Relaxed structures from a DFT study of Li on Zn's site at the Zn core of the 30° Shockley partial in ZnS (F-43m)

They can include metastable forms and reference structures, such as a clean host or a free molecule. Learned potentials proposed many of the starting structures, and made any amorphous part.

The defect in the dipole's cell (LiS288Zn287, charge -1), relaxed in r2SCAN:
576
Lattice="20.4859 -18.6917 0.9476 19.2474 18.6917 -1.1336 0 0 15.2456" pbc="T T T"
Zn 12.663 9.679 -0.458
Zn 25.903 9.766 -0.528
S 12.69 12.036 -0.457
S 25.897 12.075 -0.488
S 21.554 5.834 -0.364
Zn 17.107 6.579 -0.363
Zn 23.733 6.638 -0.425
S 17.1 8.921 -0.397
S 23.714 8.959 -0.442
Zn 19.3 9.709 -0.394
S 19.316 12.045 -0.374
Zn 14.904 12.797 -0.386
Zn 21.519 12.845 -0.403
Zn 21.617 3.503 -0.283
S 21.554 15.175 -0.337
Zn 17.18 15.934 -0.301
S 24.024 -0.4 -0.082
Zn 19.613 0.384 -0.093
Zn 12.994 0.328 -0.022
S 21.991 -3.499 0.097
Zn 24.203 -2.759 0.069
Zn 17.56 -2.727 0.091
S 15.389 -3.516 0.168
Zn 28.753 -5.81 0.327
S 28.812 -3.483 0.284
S 13.266 -6.652 0.357
Zn 11.036 -2.73 0.389
Zn 8.857 -5.836 0.554
S 8.84 -3.541 0.639
S 35.446 -3.546 0.628
Zn 30.988 -2.821 0.576
Zn 4.518 -2.706 0.743
S 31.188 -0.414 0.824
S 37.772 -0.414 0.76
Zn 35.601 0.377 0.804
S 4.583 -0.374 0.85
Zn 2.423 0.411 0.915
Zn 9.138 0.309 0.964
S 35.747 2.709 0.986
Zn 4.836 3.517 1.094
Zn 31.463 3.592 1.113
S 9.326 2.675 1.221
S 31.446 5.89 1.183
Zn 29.246 0.602 1.303
S 29.252 2.857 1.338
Zn 7.122 6.596 1.253
S 11.561 5.758 1.416
Zn 27.02 6.688 1.354
S 27.013 8.992 1.368
Zn 24.812 12.87 1.429
Zn 11.575 3.372 1.464
S 18.241 5.822 1.55
S 24.851 5.862 1.48
Zn 13.764 6.544 1.496
Zn 20.431 6.607 1.539
S 13.776 8.903 1.455
S 20.413 8.939 1.511
Zn 15.981 9.681 1.506
Zn 22.606 9.739 1.469
S 16.009 12.028 1.52
S 22.611 12.064 1.495
Zn 18.216 12.816 1.535
S 16.119 2.707 1.608
S 22.734 2.72 1.635
Zn 18.303 3.485 1.632
Zn 24.885 3.544 1.551
S 18.265 15.155 1.599
Zn 20.477 15.961 1.578
S 20.732 -0.396 1.829
S 27.315 -0.4 1.807
Zn 16.315 0.373 1.819
Zn 22.902 0.389 1.799
S 14.168 -0.412 1.887
S 23.084 -15.945 2.027
S 18.682 -3.505 2.007
S 25.36 -3.485 2.03
Zn 20.867 -2.73 1.985
Zn 18.707 -15.174 2.061
S 18.765 -12.843 2.129
S 25.375 -12.83 2.118
Zn 20.974 -12.05 2.101
S 20.989 -9.716 2.12
Zn 23.198 -8.936 2.123
S 16.555 -6.618 2.148
S 23.189 -6.597 2.087
Zn 18.745 -5.832 2.089
Zn 25.401 -5.833 2.114
Zn 27.591 -2.784 2.074
Zn 14.261 -2.729 2.069
Zn 14.409 -12.044 2.212
S 27.622 -9.738 2.192
Zn 16.586 -8.937 2.166
S 14.392 -9.735 2.25
Zn 29.841 -8.993 2.291
S 29.86 -6.636 2.251
Zn 12.16 -5.868 2.27
S 12.124 -3.582 2.259
Zn 9.971 -8.933 2.393
S 9.954 -6.632 2.443
Zn 32.074 -5.894 2.399
S 32.142 -3.533 2.478
Zn 34.365 -2.779 2.546
S 5.581 -3.505 2.636
Zn 7.795 -2.693 2.565
S 7.835 -0.387 2.749
S 34.487 -0.427 2.703
Zn 32.349 0.417 2.738
Zn 38.878 0.392 2.674
S 1.317 -0.391 2.813
Zn 5.706 0.408 2.761
Zn 34.694 3.519 2.901
S 5.931 2.747 3.001
S 32.482 2.731 3.005
Zn 8.203 3.437 3.112
Zn 30.348 6.675 3.103
S 8.22 5.807 3.168
S 28.142 5.919 3.246
Zn 28.118 3.628 3.255
Zn 10.448 6.539 3.308
S 10.458 8.906 3.263
Zn 25.902 9.766 3.284
S 25.897 12.074 3.324
S 12.765 2.666 3.412
S 14.909 5.802 3.413
S 21.552 5.835 3.448
Zn 17.107 6.579 3.448
Zn 23.731 6.639 3.387
S 17.1 8.921 3.414
S 23.713 8.959 3.37
Zn 12.668 9.671 3.357
Zn 19.3 9.709 3.417
S 12.698 12.028 3.362
S 19.316 12.045 3.437
Zn 14.911 12.794 3.428
Zn 21.519 12.846 3.408
S 26.006 2.742 3.46
Zn 14.953 3.452 3.492
Zn 21.613 3.505 3.53
S 21.554 15.176 3.474
Zn 17.186 15.934 3.515
S 19.439 2.716 3.553
S 10.932 -0.54 3.699
S 17.445 -0.399 3.74
S 24.022 -0.402 3.729
Zn 19.61 0.386 3.719
Zn 26.156 0.429 3.678
Zn 12.993 0.327 3.789
Zn 21.999 -15.166 3.936
S 22.007 -3.499 3.901
Zn 17.557 -2.726 3.904
Zn 24.208 -2.745 3.912
S 19.781 -15.964 3.96
S 22.063 -12.828 4.004
Zn 17.683 -12.052 4.041
Zn 24.283 -12.052 4.022
S 24.304 -9.707 4.035
Zn 19.885 -8.939 4.026
S 19.864 -6.608 3.997
S 26.527 -6.592 4.044
Zn 22.064 -5.835 3.985
S 15.388 -3.517 3.98
S 15.48 -12.851 4.108
S 17.684 -9.726 4.067
Zn 26.523 -8.949 4.088
Zn 15.441 -5.832 4.056
Zn 28.744 -5.833 4.125
S 28.756 -3.452 4.056
Zn 13.288 -8.955 4.165
S 13.265 -6.653 4.168
Zn 11.034 -2.73 4.2
S 11.08 -9.714 4.284
Zn 8.856 -5.836 4.366
S 35.454 -3.55 4.449
Zn 30.99 -2.793 4.364
S 8.839 -3.541 4.451
Zn 4.518 -2.705 4.554
S 31.182 -0.407 4.629
S 37.773 -0.414 4.573
Zn 35.603 0.379 4.619
S 4.583 -0.373 4.662
Zn 2.423 0.412 4.727
Zn 9.138 0.309 4.775
S 35.747 2.71 4.797
Zn 4.836 3.519 4.905
Zn 31.466 3.596 4.927
S 9.326 2.675 5.033
S 31.446 5.893 4.995
Zn 29.249 0.616 5.125
Zn 7.123 6.596 5.065
S 29.252 2.865 5.154
S 11.563 5.755 5.23
Zn 27.021 6.684 5.163
S 27.012 8.989 5.178
Zn 24.812 12.871 5.24
Zn 11.575 3.369 5.277
S 24.852 5.856 5.287
Zn 13.766 6.541 5.309
S 13.779 8.899 5.27
S 20.412 8.94 5.322
Zn 15.983 9.679 5.319
Zn 22.605 9.74 5.28
S 16.012 12.025 5.334
S 22.611 12.065 5.306
Zn 18.219 12.815 5.348
S 16.118 2.707 5.419
S 22.734 2.718 5.444
Zn 18.3 3.486 5.444
Zn 24.887 3.538 5.361
S 18.24 5.823 5.361
Zn 20.429 6.608 5.35
S 18.269 15.154 5.413
Zn 20.48 15.961 5.39
S 20.731 -0.398 5.638
S 27.316 -0.387 5.628
Zn 16.313 0.374 5.63
Zn 22.898 0.39 5.618
S 14.167 -0.412 5.699
S 23.085 -15.944 5.838
S 18.687 -3.504 5.815
S 25.355 -3.487 5.849
Zn 20.873 -2.73 5.795
Zn 18.708 -15.174 5.872
S 18.764 -12.843 5.94
S 25.375 -12.828 5.929
Zn 20.974 -12.05 5.913
S 20.988 -9.715 5.932
Zn 23.197 -8.938 5.938
S 23.187 -6.597 5.902
Zn 18.747 -5.831 5.9
Zn 25.397 -5.84 5.94
Zn 27.567 -2.759 5.911
Zn 14.258 -2.729 5.88
Zn 14.41 -12.042 6.024
S 27.622 -9.736 6.005
Zn 16.587 -8.936 5.978
S 16.557 -6.617 5.959
S 14.393 -9.734 6.061
Zn 29.839 -8.985 6.1
S 29.852 -6.618 6.053
Zn 12.159 -5.868 6.081
S 12.123 -3.583 6.069
Zn 9.97 -8.934 6.203
Zn 32.074 -5.89 6.208
S 9.954 -6.633 6.254
S 32.117 -3.526 6.274
S 5.581 -3.505 6.447
Zn 34.352 -2.778 6.354
Zn 7.796 -2.692 6.377
S 34.483 -0.427 6.514
Zn 38.879 0.393 6.486
S 1.318 -0.391 6.625
S 7.835 -0.387 6.56
Zn 5.706 0.409 6.572
Zn 32.347 0.418 6.56
Zn 34.694 3.52 6.713
S 5.931 2.747 6.812
S 32.481 2.732 6.817
Zn 8.203 3.438 6.923
Zn 30.348 6.676 6.916
S 8.22 5.807 6.979
Zn 28.116 3.632 7.075
S 28.141 5.922 7.058
Zn 10.447 6.542 7.117
S 10.457 8.911 7.07
Zn 25.902 9.766 7.093
S 25.897 12.075 7.134
S 12.766 2.665 7.225
S 14.91 5.801 7.227
Zn 23.731 6.639 7.194
S 17.101 8.92 7.228
S 23.713 8.959 7.179
Zn 12.666 9.675 7.167
Zn 19.3 9.709 7.23
S 12.694 12.031 7.17
S 19.317 12.044 7.25
Zn 14.908 12.795 7.238
Zn 21.519 12.846 7.22
S 26.004 2.744 7.272
Zn 14.953 3.452 7.305
Zn 21.612 3.505 7.341
S 21.552 5.834 7.257
Zn 17.107 6.578 7.262
S 21.556 15.176 7.286
Zn 17.183 15.934 7.324
S 19.438 2.716 7.362
S 10.933 -0.54 7.511
S 17.444 -0.399 7.55
S 24.019 -0.402 7.54
Zn 19.608 0.386 7.53
Zn 26.152 0.432 7.517
Zn 12.993 0.327 7.602
Zn 21.999 -15.166 7.747
S 22.006 -3.498 7.712
Zn 17.557 -2.726 7.711
Zn 24.207 -2.744 7.747
S 19.781 -15.963 7.771
S 22.064 -12.828 7.815
Zn 24.283 -12.052 7.835
S 24.304 -9.707 7.848
Zn 19.885 -8.939 7.839
S 19.864 -6.608 7.809
Zn 22.063 -5.835 7.804
S 15.387 -3.517 7.788
S 28.748 -3.445 7.845
S 15.48 -12.851 7.92
Zn 17.683 -12.052 7.853
S 17.684 -9.726 7.878
Zn 26.523 -8.947 7.904
S 26.526 -6.591 7.86
Zn 15.441 -5.832 7.867
Zn 28.742 -5.827 7.943
Zn 13.288 -8.955 7.976
S 13.265 -6.653 7.979
Zn 11.034 -2.73 8.012
S 11.08 -9.713 8.095
Zn 8.856 -5.836 8.177
Zn 30.983 -2.79 8.181
S 8.839 -3.541 8.262
S 35.451 -3.548 8.254
Zn 4.519 -2.705 8.367
S 31.176 -0.403 8.442
S 37.772 -0.414 8.383
Zn 35.602 0.379 8.432
S 4.584 -0.373 8.473
Zn 2.423 0.411 8.539
Zn 9.138 0.309 8.587
S 35.747 2.71 8.608
Zn 4.836 3.518 8.717
Zn 31.464 3.597 8.74
S 9.326 2.675 8.844
S 31.446 5.894 8.806
Zn 29.239 0.617 8.942
Zn 7.123 6.597 8.877
S 29.252 2.868 8.968
S 11.562 5.758 9.041
Zn 27.02 6.69 8.974
S 27.012 8.993 8.988
Zn 11.575 3.372 9.088
S 24.85 5.863 9.096
Zn 13.765 6.544 9.12
S 13.777 8.902 9.081
S 20.413 8.939 9.134
Zn 15.982 9.68 9.13
Zn 22.607 9.739 9.091
S 16.01 12.027 9.144
S 22.612 12.063 9.118
Zn 24.813 12.87 9.052
S 16.12 2.706 9.232
Zn 24.882 3.546 9.171
S 18.242 5.821 9.173
Zn 20.432 6.607 9.162
Zn 18.217 12.815 9.159
S 18.266 15.154 9.223
Zn 20.478 15.961 9.201
S 22.732 2.718 9.253
Zn 18.303 3.484 9.257
S 20.728 -0.397 9.447
S 27.31 -0.389 9.44
Zn 16.315 0.373 9.442
Zn 22.897 0.389 9.438
S 14.168 -0.412 9.511
S 23.085 -15.944 9.649
S 18.679 -3.505 9.623
Zn 20.864 -2.73 9.604
Zn 18.708 -15.174 9.684
S 25.375 -12.829 9.741
Zn 20.974 -12.05 9.725
S 20.989 -9.715 9.743
S 23.188 -6.596 9.715
Zn 18.745 -5.832 9.712
S 25.358 -3.481 9.663
Zn 14.26 -2.729 9.692
S 18.765 -12.843 9.751
Zn 14.41 -12.042 9.836
S 27.622 -9.737 9.818
Zn 16.586 -8.936 9.789
Zn 23.198 -8.936 9.752
S 16.555 -6.618 9.77
Zn 25.399 -5.83 9.763
Zn 27.59 -2.772 9.754
S 14.392 -9.734 9.872
Zn 29.837 -8.98 9.909
S 29.85 -6.621 9.86
Zn 12.159 -5.867 9.892
S 12.124 -3.582 9.881
Zn 9.971 -8.932 10.015
Zn 32.066 -5.883 10.016
S 9.954 -6.631 10.065
S 32.126 -3.524 10.077
Zn 34.352 -2.779 10.162
Zn 7.796 -2.693 10.189
S 5.581 -3.506 10.259
S 34.481 -0.426 10.324
Zn 38.879 0.392 10.297
S 1.317 -0.392 10.436
S 7.835 -0.387 10.372
Zn 5.707 0.408 10.384
Zn 32.342 0.417 10.38
Zn 34.694 3.52 10.524
S 5.931 2.746 10.623
S 32.484 2.734 10.627
Zn 8.203 3.438 10.735
Zn 30.349 6.679 10.728
S 8.22 5.807 10.79
Zn 28.112 3.641 10.887
S 28.141 5.931 10.868
Zn 10.446 6.546 10.929
S 10.455 8.913 10.881
Zn 25.903 9.766 10.906
S 25.897 12.075 10.946
S 12.766 2.666 11.036
S 14.91 5.802 11.037
Zn 23.733 6.638 11.008
S 17.101 8.921 11.038
S 23.714 8.959 10.991
Zn 12.663 9.679 10.978
Zn 19.3 9.708 11.041
S 12.69 12.035 10.979
Zn 14.904 12.797 11.049
Zn 21.519 12.845 11.031
S 25.998 2.76 11.075
Zn 14.954 3.452 11.116
S 21.554 5.834 11.069
Zn 17.108 6.578 11.072
S 19.316 12.044 11.06
S 21.555 15.175 11.097
Zn 17.18 15.934 11.135
S 19.441 2.715 11.175
Zn 21.616 3.503 11.154
S 10.933 -0.54 11.322
S 24.018 -0.404 11.346
Zn 19.612 0.383 11.344
Zn 26.153 0.448 11.342
S 17.446 -0.4 11.362
Zn 12.994 0.327 11.413
S 21.988 -3.5 11.514
Zn 17.559 -2.727 11.525
S 19.781 -15.964 11.582
Zn 21.999 -15.167 11.559
S 22.064 -12.83 11.627
Zn 24.283 -12.052 11.646
S 19.86 -6.61 11.619
Zn 22.061 -5.833 11.617
S 15.389 -3.516 11.601
S 28.756 -3.447 11.646
Zn 24.2 -2.759 11.578
S 15.481 -12.851 11.731
Zn 17.684 -12.052 11.664
S 17.683 -9.727 11.69
S 24.305 -9.709 11.659
Zn 19.884 -8.94 11.65
Zn 26.522 -8.937 11.715
S 26.527 -6.59 11.673
Zn 15.441 -5.831 11.679
Zn 28.736 -5.777 11.744
Zn 13.289 -8.953 11.788
S 13.265 -6.651 11.79
Zn 11.036 -2.73 11.824
S 11.081 -9.71 11.907
Zn 8.857 -5.836 11.988
Zn 30.945 -2.797 11.974
S 8.84 -3.541 12.074
S 35.448 -3.548 12.065
Zn 4.519 -2.706 12.178
S 37.772 -0.414 12.194
Zn 35.6 0.377 12.242
S 4.583 -0.374 12.284
S 31.168 -0.398 12.252
Zn 2.423 0.411 12.35
Zn 9.139 0.309 12.399
S 35.746 2.709 12.42
Zn 4.836 3.518 12.528
Zn 31.472 3.604 12.55
S 31.451 5.901 12.618
Zn 29.227 0.639 12.738
S 9.326 2.675 12.655
Zn 7.123 6.599 12.688
S 29.262 2.894 12.774
Zn 27.021 6.689 12.788
S 27.013 8.993 12.802
Zn 11.575 3.372 12.898
S 11.562 5.758 12.851
S 24.852 5.862 12.911
Zn 13.764 6.545 12.93
S 13.776 8.903 12.891
S 20.413 8.939 12.945
Zn 15.981 9.681 12.94
Zn 22.607 9.739 12.903
S 22.611 12.063 12.929
Zn 24.813 12.871 12.863
S 16.12 2.706 13.043
Zn 24.889 3.542 12.986
S 18.242 5.822 12.984
Zn 20.432 6.606 12.973
S 16.008 12.028 12.955
Zn 18.216 12.815 12.969
S 18.266 15.154 13.034
Zn 20.477 15.961 13.012
S 22.736 2.718 13.067
Zn 18.304 3.484 13.068
S 27.304 -0.349 13.217
Zn 22.906 0.385 13.24
S 14.169 -0.412 13.322
S 20.733 -0.399 13.262
Zn 16.316 0.373 13.253
S 18.683 -3.505 13.438
Zn 20.873 -2.735 13.417
S 23.085 -15.944 13.461
Zn 18.706 -15.176 13.495
Zn 20.972 -12.054 13.536
S 23.18 -6.609 13.524
Zn 18.746 -5.832 13.523
S 25.324 -3.485 13.459
Zn 14.261 -2.729 13.504
S 18.763 -12.845 13.563
S 25.375 -12.829 13.552
Zn 14.414 -12.039 13.647
S 20.985 -9.721 13.554
S 27.623 -9.736 13.627
Zn 16.588 -8.935 13.601
Zn 23.193 -8.94 13.56
S 16.556 -6.617 13.582
Zn 25.382 -5.79 13.556
Li 27.58 -2.737 13.565
S 14.394 -9.731 13.684
Zn 29.836 -8.97 13.718
S 29.847 -6.613 13.669
Zn 12.16 -5.867 13.704
S 12.125 -3.582 13.693
Zn 9.971 -8.932 13.827
Zn 32.06 -5.875 13.825
S 9.955 -6.631 13.877
S 32.114 -3.517 13.885
Zn 34.341 -2.779 13.971
Zn 7.796 -2.692 14
S 5.581 -3.505 14.07
S 34.48 -0.426 14.135
Zn 38.878 0.392 14.108
S 1.317 -0.392 14.247
S 7.835 -0.387 14.183
Zn 5.707 0.408 14.195
Zn 32.337 0.411 14.175
Zn 34.692 3.518 14.336
S 5.931 2.746 14.435
S 32.483 2.729 14.439
Zn 8.203 3.438 14.546
Zn 30.348 6.678 14.538
S 8.22 5.807 14.601
Zn 28.115 3.636 14.691
S 28.142 5.927 14.684
Zn 10.446 6.545 14.739
S 10.454 8.913 14.69
S 12.766 2.666 14.847
S 14.91 5.802 14.848
S 26.001 2.758 14.9
Zn 14.954 3.453 14.927
S 19.441 2.715 14.986
S 10.933 -0.54 15.134
Zn 26.164 0.434 15.081
S 17.446 -0.399 15.174
S 19.781 -15.965 15.394
Zn 21.999 -15.167 15.37
S 22.064 -12.83 15.438
S 19.86 -6.61 15.432
Zn 22.061 -5.833 15.417
S 15.48 -12.852 15.543
Zn 17.683 -12.053 15.476
Zn 24.283 -12.052 15.457
S 17.683 -9.728 15.502
S 24.305 -9.709 15.469
Zn 19.884 -8.94 15.46
Zn 26.522 -8.936 15.521
S 26.531 -6.589 15.471
Zn 15.442 -5.832 15.49
Zn 13.289 -8.954 15.599
S 11.081 -9.711 15.719
